First-principles data

When a neutral Sn-on-Te antisite in HfSnS2Te2 [P-3m1] (24-atom cell) is calculated with HSE06+D3(BJ), the density of states within about 0.4 eV of the Fermi level is 0.392 states/eV per atom.